A surface Co atom (bonded to 9 Co, and to O of the adsorbate; 0.1 Å above the adsorbate-free surface's top heavy atom) beside intact adsorbed H2O on bare Co(0001) (coverage 1.19 per nm²) was studied in PBEsol ΔSCF on r2SCAN+rVV10 geometries (remark: about the mean of a spin-split line), where its core-level Co 2p3/2 binding-energy shift (relative to the substrate's own line) equals -0.15 eV.